SnWTa2Te8 in P3m1, trigonal was studied in vdW-DF3-opt2, where its formation energy equals -0.12 eV/atom.
Within SevenNet-l3i5 (machine-learned potential), SrRbCsSe2O8 in R3m, rhombohedral is found to have a formation energy of -1.53 eV/atom.
Within r2SCAN, MgZr2O5 in Cmcm (remark: doubtful: two programs disagree under PBEsol) is found to have a formation energy of -3.50 eV/atom.
Within PET-OMat-S (machine-learned potential), Fe4Sn3 in I4/mmm is found to have a formation energy of 0.13 eV/atom.
Within mBEEF, InAg5 in C2/m, monoclinic (remark: doubtful: it includes the strain energy of another functional's geometry) is found to have a formation energy of -0.04 eV/atom.
Ti2PtLiIn2 in P-6m2 was studied in PBEsol, where its formation energy equals -0.35 eV/atom.
Ca2SiS4 in Ama2, orthorhombic was studied in r2SCAN+D3(BJ) (remark: doubtful: it includes the strain energy of another functional's geometry), where its formation energy equals -1.83 eV/atom.
InAl3Si2S2 in C2, monoclinic was studied in PET-MAD-S 1.6 (machine-learned potential), where its formation energy equals -0.39 eV/atom.
Al6Cu2RhPt3 in I4mm, tetragonal was studied in PET-OMAD-S (machine-learned potential), where its formation energy equals -0.72 eV/atom.
Cd5SSe4 in R3m, rhombohedral was studied in LDA, where its formation energy equals -0.55 eV/atom.
In4NPAs2 in R3m, rhombohedral was studied in r2SCAN, where its formation energy equals -0.14 eV/atom.
Nb3Li2NaO6 in Cm, monoclinic was studied in r2SCAN, where its formation energy equals -2.51 eV/atom.
Within HSE06, TiNb4CN4 in P3m1 (remark: doubtful: it includes the strain energy of another functional's geometry) is found to have a formation energy of -1.11 eV/atom.
In2YKI2Cl4 in P1, triclinic was studied in PBEsol, where its formation energy equals -1.51 eV/atom.
HfSn2SiO8 in Imm2, orthorhombic was studied in mBEEF (remark: doubtful: it includes the strain energy of another functional's geometry), where its formation energy equals -2.50 eV/atom.
Within HSE06, Bi3Sn2Au in Cc, monoclinic is found to have a formation energy of 0.10 eV/atom.